Relaxed structures from a DFT study of BCl3 adsorbed on α-quartz SiO2(0001) with 9.7 F per nm²

They can include metastable forms and reference structures, such as a clean host or a free molecule. Learned potentials proposed many of the starting structures, and made any amorphous part.

A slab (BCl3F14H14O70Si35), relaxed in r2SCAN+rVV10 with the first 56 atoms held:
137
Lattice="12.8783 0 0 -6.4392 11.153 0 0 0 31" pbc="T T F"
O 4.898 0.035 5
H 0.004 0.703 5.009
O 0.299 1.628 5
H 8.283 2.296 5.009
O 8.578 3.221 5
H 3.683 3.89 5.009
O 3.978 4.815 5
H -0.916 5.483 5.009
O -0.621 6.408 5
H 7.363 7.076 5.009
O 7.658 8.001 5
H 2.764 8.669 5.009
O 3.058 9.595 5
H -1.836 10.263 5.009
H 6.634 0.006 5.192
H 2.035 1.599 5.192
H 10.314 3.192 5.192
H 5.714 4.786 5.192
H 1.115 6.379 5.192
H -3.485 7.972 5.192
H 4.794 9.565 5.192
O 7.541 0.274 5.441
O 2.942 1.867 5.441
O -1.658 3.46 5.441
O 6.621 5.053 5.441
O 2.022 6.647 5.441
O -2.578 8.24 5.441
O 5.701 9.833 5.441
Si 4.106 0.968 6.098
Si -0.493 2.562 6.098
Si 7.786 4.155 6.098
Si 3.187 5.748 6.098
Si -1.413 7.341 6.098
Si 6.866 8.935 6.098
Si 2.267 10.528 6.098
O 9.677 0.513 6.697
O 5.077 2.107 6.697
O 0.478 3.7 6.697
O 8.757 5.293 6.697
O 4.157 6.887 6.697
O -0.442 8.48 6.697
O -5.042 10.073 6.697
O -0.869 1.538 7.291
O 7.41 3.131 7.291
O 2.81 4.724 7.291
O -1.789 6.317 7.291
O 6.49 7.911 7.291
O 1.891 9.504 7.291
O -2.709 11.097 7.291
Si 10.744 0.739 7.89
Si 6.144 2.333 7.89
Si 1.545 3.926 7.89
Si -3.054 5.519 7.89
Si 5.224 7.113 7.89
Si 0.625 8.706 7.89
Si -3.974 10.299 7.89
O 6.639 0.922 8.493
O 2.041 2.514 8.488
O 10.321 4.107 8.489
O 5.722 5.702 8.49
O 1.119 7.294 8.491
O -3.478 8.888 8.493
O 4.802 10.48 8.488
O 10.046 1.574 9.087
O 5.445 3.17 9.085
O 0.846 4.762 9.086
O 9.129 6.354 9.087
O 4.522 7.947 9.084
O -0.072 9.543 9.086
O -4.674 11.136 9.084
Si 1.716 1.478 9.686
Si 9.993 3.071 9.686
Si 5.394 4.665 9.686
Si 0.793 6.257 9.688
Si -3.806 7.85 9.688
Si 4.471 9.443 9.683
Si -0.125 11.037 9.69
O 4.85 0.147 10.309
O 0.252 1.747 10.305
O 8.526 3.337 10.297
O 3.927 4.932 10.298
O -0.673 6.524 10.305
O 7.601 8.109 10.295
O 3.004 9.711 10.294
O 7.402 0.077 10.87
O 2.808 1.673 10.86
O -1.798 3.264 10.866
O 6.48 4.854 10.867
O 1.882 6.45 10.866
O -2.722 8.043 10.872
O 5.557 9.633 10.864
Si 4.111 0.966 11.492
Si -0.488 2.563 11.489
Si 7.79 4.149 11.487
Si 3.192 5.746 11.487
Si -1.411 7.339 11.492
Si 6.867 8.928 11.481
Si 2.273 10.523 11.487
O 9.69 0.5 12.097
O 5.085 2.096 12.106
O 0.482 3.7 12.1
O 8.765 5.282 12.095
O 4.167 6.878 12.095
O -0.436 8.471 12.102
O -5.031 10.063 12.075
O -0.868 1.551 12.687
O 7.413 3.135 12.682
O 2.814 4.733 12.683
O -1.794 6.331 12.691
O 6.49 7.923 12.685
O 1.896 9.506 12.68
O -2.719 11.109 12.688
Si 10.811 0.649 13.243
Si 1.619 3.824 13.235
Si -2.996 5.431 13.245
Si 5.289 7.025 13.242
Si 0.698 8.606 13.239
Si -3.934 10.229 13.242
Si 6.208 2.247 13.251
F 2.187 2.4 13.588
F 10.452 4.019 13.643
F 5.858 5.613 13.638
F 1.262 7.189 13.623
F 4.945 10.392 13.639
F 6.776 0.836 13.652
F -3.382 8.827 13.687
F 10.182 1.274 14.529
F 5.59 2.896 14.53
F 1.013 4.422 14.544
F 9.252 6.058 14.528
F 4.662 7.652 14.527
F 0.089 9.226 14.537
F -4.612 10.889 14.489
Cl 4.626 0.005 16.148
Cl 2.831 2.333 16.839
B 3.208 0.639 16.945
Cl -4.25 10.727 17.866

A slab (BCl3F14H14O70Si35), relaxed in r2SCAN+rVV10 with the first 56 atoms held:
137
Lattice="12.8783 0 0 -6.4392 11.153 0 0 0 31" pbc="T T F"
O 4.898 0.035 5
H 0.004 0.703 5.009
O 0.299 1.628 5
H 8.283 2.296 5.009
O 8.578 3.221 5
H 3.683 3.89 5.009
O 3.978 4.815 5
H -0.916 5.483 5.009
O -0.621 6.408 5
H 7.363 7.076 5.009
O 7.658 8.001 5
H 2.764 8.669 5.009
O 3.058 9.595 5
H -1.836 10.263 5.009
H 6.634 0.006 5.192
H 2.035 1.599 5.192
H 10.314 3.192 5.192
H 5.714 4.786 5.192
H 1.115 6.379 5.192
H -3.485 7.972 5.192
H 4.794 9.565 5.192
O 7.541 0.274 5.441
O 2.942 1.867 5.441
O -1.658 3.46 5.441
O 6.621 5.053 5.441
O 2.022 6.647 5.441
O -2.578 8.24 5.441
O 5.701 9.833 5.441
Si 4.106 0.968 6.098
Si -0.493 2.562 6.098
Si 7.786 4.155 6.098
Si 3.187 5.748 6.098
Si -1.413 7.341 6.098
Si 6.866 8.935 6.098
Si 2.267 10.528 6.098
O 9.677 0.513 6.697
O 5.077 2.107 6.697
O 0.478 3.7 6.697
O 8.757 5.293 6.697
O 4.157 6.887 6.697
O -0.442 8.48 6.697
O -5.042 10.073 6.697
O -0.869 1.538 7.291
O 7.41 3.131 7.291
O 2.81 4.724 7.291
O -1.789 6.317 7.291
O 6.49 7.911 7.291
O 1.891 9.504 7.291
O -2.709 11.097 7.291
Si 10.744 0.739 7.89
Si 6.144 2.333 7.89
Si 1.545 3.926 7.89
Si -3.054 5.519 7.89
Si 5.224 7.113 7.89
Si 0.625 8.706 7.89
Si -3.974 10.299 7.89
O 6.64 0.922 8.491
O 2.04 2.515 8.492
O 10.32 4.108 8.492
O 5.721 5.701 8.489
O 1.119 7.294 8.49
O -3.481 8.887 8.49
O 4.804 10.481 8.488
O 10.047 1.574 9.086
O 5.445 3.169 9.085
O 0.845 4.763 9.085
O 9.125 6.355 9.085
O 4.527 7.949 9.086
O -0.073 9.542 9.085
O -4.672 11.135 9.086
Si 1.714 1.477 9.688
Si 9.993 3.069 9.687
Si 5.395 4.665 9.685
Si 0.793 6.258 9.688
Si -3.807 7.85 9.687
Si 4.477 9.445 9.685
Si -0.125 11.037 9.687
O 4.848 0.15 10.302
O 0.248 1.741 10.304
O 8.524 3.329 10.299
O 3.93 4.931 10.3
O -0.669 6.526 10.31
O 7.605 8.113 10.303
O 3.01 9.713 10.296
O 7.403 0.076 10.866
O 2.803 1.671 10.866
O -1.799 3.262 10.868
O 6.484 4.856 10.864
O 1.886 6.45 10.863
O -2.719 8.045 10.865
O 5.563 9.637 10.867
Si 4.112 0.966 11.489
Si -0.491 2.557 11.49
Si 7.792 4.15 11.485
Si 3.193 5.747 11.486
Si -1.411 7.345 11.493
Si 6.871 8.931 11.49
Si 2.273 10.523 11.486
O 9.685 0.503 12.098
O 5.088 2.099 12.096
O 0.486 3.69 12.098
O 8.773 5.281 12.084
O 4.166 6.879 12.098
O -0.444 8.485 12.101
O -5.03 10.062 12.097
O -0.871 1.549 12.689
O 7.411 3.144 12.687
O 2.814 4.732 12.682
O -1.795 6.336 12.691
O 6.488 7.924 12.69
O 1.896 9.504 12.677
O -2.709 11.11 12.687
Si 10.805 0.651 13.246
Si 6.21 2.245 13.243
Si 1.616 3.83 13.235
Si -3 5.442 13.245
Si 5.287 7.025 13.247
Si 0.69 8.614 13.239
Si -3.909 10.212 13.245
F 6.778 0.832 13.637
F 2.182 2.418 13.633
F 5.855 5.612 13.642
F 1.245 7.187 13.601
F -3.338 8.801 13.645
F 4.935 10.392 13.644
F 10.446 4.037 13.666
F 10.178 1.28 14.531
F 5.582 2.87 14.529
F 0.995 4.454 14.529
F 9.215 6.084 14.507
F 4.658 7.649 14.533
F 0.089 9.248 14.532
F -4.539 10.84 14.529
Cl -0.99 6.554 16.221
Cl 1.957 6.94 16.753
B 0.504 5.999 16.93
Cl 0.527 4.523 17.848

A slab (BCl3F14H14O70Si35), relaxed in r2SCAN+rVV10 with the first 56 atoms held:
137
Lattice="12.8783 0 0 -6.4392 11.153 0 0 0 31" pbc="T T F"
O 4.898 0.035 5
H 0.004 0.703 5.009
O 0.299 1.628 5
H 8.283 2.296 5.009
O 8.578 3.221 5
H 3.683 3.89 5.009
O 3.978 4.815 5
H -0.916 5.483 5.009
O -0.621 6.408 5
H 7.363 7.076 5.009
O 7.658 8.001 5
H 2.764 8.669 5.009
O 3.058 9.595 5
H -1.836 10.263 5.009
H 6.634 0.006 5.192
H 2.035 1.599 5.192
H 10.314 3.192 5.192
H 5.714 4.786 5.192
H 1.115 6.379 5.192
H -3.485 7.972 5.192
H 4.794 9.565 5.192
O 7.541 0.274 5.441
O 2.942 1.867 5.441
O -1.658 3.46 5.441
O 6.621 5.053 5.441
O 2.022 6.647 5.441
O -2.578 8.24 5.441
O 5.701 9.833 5.441
Si 4.106 0.968 6.098
Si -0.493 2.562 6.098
Si 7.786 4.155 6.098
Si 3.187 5.748 6.098
Si -1.413 7.341 6.098
Si 6.866 8.935 6.098
Si 2.267 10.528 6.098
O 9.677 0.513 6.697
O 5.077 2.107 6.697
O 0.478 3.7 6.697
O 8.757 5.293 6.697
O 4.157 6.887 6.697
O -0.442 8.48 6.697
O -5.042 10.073 6.697
O -0.869 1.538 7.291
O 7.41 3.131 7.291
O 2.81 4.724 7.291
O -1.789 6.317 7.291
O 6.49 7.911 7.291
O 1.891 9.504 7.291
O -2.709 11.097 7.291
Si 10.744 0.739 7.89
Si 6.144 2.333 7.89
Si 1.545 3.926 7.89
Si -3.054 5.519 7.89
Si 5.224 7.113 7.89
Si 0.625 8.706 7.89
Si -3.974 10.299 7.89
O 6.641 0.922 8.491
O 2.04 2.515 8.491
O 10.32 4.107 8.489
O 5.721 5.7 8.486
O 1.116 7.294 8.493
O -3.479 8.887 8.49
O 4.802 10.481 8.49
O 10.046 1.574 9.086
O 5.443 3.168 9.084
O 0.846 4.762 9.086
O 9.127 6.356 9.086
O 4.528 7.949 9.087
O -0.072 9.543 9.086
O -4.672 11.135 9.086
Si 1.716 1.477 9.688
Si 9.992 3.07 9.685
Si 5.392 4.664 9.682
Si 0.791 6.256 9.69
Si -3.802 7.851 9.688
Si 4.478 9.445 9.688
Si -0.123 11.038 9.688
O 4.851 0.15 10.304
O 0.251 1.741 10.306
O 8.524 3.331 10.297
O 3.926 4.934 10.294
O -0.673 6.515 10.312
O 7.611 8.114 10.305
O 3.013 9.712 10.305
O 7.406 0.077 10.866
O 2.806 1.671 10.866
O -1.796 3.263 10.864
O 6.48 4.856 10.861
O 1.882 6.45 10.867
O -2.712 8.047 10.864
O 5.568 9.638 10.866
Si 4.115 0.967 11.49
Si -0.489 2.56 11.489
Si 7.791 4.155 11.481
Si 3.194 5.748 11.484
Si -1.409 7.339 11.495
Si 6.875 8.932 11.491
Si 2.275 10.528 11.491
O 9.687 0.509 12.101
O 5.09 2.101 12.096
O 0.488 3.694 12.096
O 8.769 5.292 12.073
O 4.169 6.879 12.094
O -0.428 8.469 12.099
O -5.027 10.063 12.099
O -0.869 1.554 12.691
O 7.412 3.151 12.685
O 2.819 4.731 12.679
O -1.801 6.34 12.699
O 6.491 7.923 12.689
O 1.894 9.517 12.687
O -2.706 11.111 12.689
Si 10.808 0.656 13.248
Si 6.212 2.25 13.242
Si 1.619 3.832 13.233
Si -3.006 5.436 13.24
Si 5.288 7.024 13.243
Si 0.694 8.617 13.245
Si -3.906 10.212 13.247
F 6.783 0.839 13.638
F 2.181 2.42 13.632
F 10.44 4.021 13.622
F 5.855 5.611 13.637
F 1.267 7.206 13.64
F -3.335 8.802 13.646
F 4.937 10.397 13.645
F 10.182 1.284 14.536
F 5.584 2.875 14.528
F 1.002 4.463 14.525
F 9.205 6.048 14.511
F 4.659 7.65 14.528
F 0.066 9.25 14.528
F -4.535 10.84 14.531
Cl -0.902 6.606 16.258
Cl -1.433 3.677 16.738
B -0.423 5.079 16.95
Cl 1.045 4.971 17.873

A slab (BCl3F14H14O70Si35), relaxed in r2SCAN+rVV10 with the first 56 atoms held:
137
Lattice="12.8783 0 0 -6.4392 11.153 0 0 0 31" pbc="T T F"
O 4.898 0.035 5
H 0.004 0.703 5.009
O 0.299 1.628 5
H 8.283 2.296 5.009
O 8.578 3.221 5
H 3.683 3.89 5.009
O 3.978 4.815 5
H -0.916 5.483 5.009
O -0.621 6.408 5
H 7.363 7.076 5.009
O 7.658 8.001 5
H 2.764 8.669 5.009
O 3.058 9.595 5
H -1.836 10.263 5.009
H 6.634 0.006 5.192
H 2.035 1.599 5.192
H 10.314 3.192 5.192
H 5.714 4.786 5.192
H 1.115 6.379 5.192
H -3.485 7.972 5.192
H 4.794 9.565 5.192
O 7.541 0.274 5.441
O 2.942 1.867 5.441
O -1.658 3.46 5.441
O 6.621 5.053 5.441
O 2.022 6.647 5.441
O -2.578 8.24 5.441
O 5.701 9.833 5.441
Si 4.106 0.968 6.098
Si -0.493 2.562 6.098
Si 7.786 4.155 6.098
Si 3.187 5.748 6.098
Si -1.413 7.341 6.098
Si 6.866 8.935 6.098
Si 2.267 10.528 6.098
O 9.677 0.513 6.697
O 5.077 2.107 6.697
O 0.478 3.7 6.697
O 8.757 5.293 6.697
O 4.157 6.887 6.697
O -0.442 8.48 6.697
O -5.042 10.073 6.697
O -0.869 1.538 7.291
O 7.41 3.131 7.291
O 2.81 4.724 7.291
O -1.789 6.317 7.291
O 6.49 7.911 7.291
O 1.891 9.504 7.291
O -2.709 11.097 7.291
Si 10.744 0.739 7.89
Si 6.144 2.333 7.89
Si 1.545 3.926 7.89
Si -3.054 5.519 7.89
Si 5.224 7.113 7.89
Si 0.625 8.706 7.89
Si -3.974 10.299 7.89
O 6.639 0.922 8.493
O 2.04 2.514 8.49
O 10.314 4.108 8.496
O 5.719 5.7 8.486
O 1.123 7.294 8.487
O -3.475 8.888 8.488
O 4.797 10.479 8.49
O 10.047 1.575 9.086
O 5.444 3.171 9.084
O 0.847 4.762 9.086
O 9.126 6.357 9.084
O 4.526 7.948 9.087
O -0.071 9.541 9.087
O -4.673 11.134 9.085
Si 1.716 1.476 9.687
Si 9.994 3.068 9.693
Si 5.398 4.666 9.685
Si 0.796 6.258 9.685
Si -3.804 7.852 9.684
Si 4.473 9.443 9.688
Si -0.126 11.036 9.688
O 4.844 0.139 10.299
O 0.251 1.739 10.304
O 8.533 3.323 10.322
O 3.937 4.935 10.31
O -0.67 6.527 10.299
O 7.609 8.12 10.297
O 3.007 9.706 10.306
O 7.4 0.076 10.87
O 2.806 1.669 10.864
O -1.789 3.263 10.866
O 6.496 4.863 10.854
O 1.884 6.451 10.864
O -2.717 8.043 10.866
O 5.564 9.638 10.864
Si 4.114 0.963 11.485
Si -0.483 2.557 11.491
Si 7.792 4.153 11.496
Si 3.193 5.752 11.491
Si -1.406 7.343 11.486
Si 6.873 8.935 11.485
Si 2.271 10.526 11.49
O 9.69 0.504 12.094
O 5.099 2.091 12.08
O 0.493 3.688 12.098
O 8.772 5.284 12.103
O 4.158 6.893 12.102
O -0.432 8.477 12.093
O -5.031 10.067 12.095
O -0.866 1.547 12.689
O 7.394 3.161 12.702
O 2.812 4.741 12.688
O -1.781 6.33 12.684
O 6.497 7.918 12.679
O 1.888 9.523 12.694
O -2.708 11.112 12.689
Si 10.816 0.637 13.238
Si 1.614 3.839 13.245
Si -2.979 5.429 13.242
Si 5.299 7.013 13.233
Si 0.685 8.623 13.245
Si -3.909 10.212 13.243
Si 6.185 2.271 13.257
F 2.185 2.428 13.641
F 10.473 4.02 13.639
F 5.866 5.588 13.579
F 1.252 7.211 13.641
F -3.34 8.799 13.637
F 4.947 10.373 13.616
F 6.758 0.873 13.695
F 10.194 1.244 14.536
F 5.499 2.914 14.503
F 0.984 4.465 14.53
F 9.278 6.062 14.532
F 4.699 7.612 14.545
F 0.052 9.249 14.528
F -4.538 10.835 14.529
Cl 8.389 3.234 16.204
Cl 6.5 5.52 16.773
B 8.048 4.758 16.981
Cl 9.26 5.498 17.983
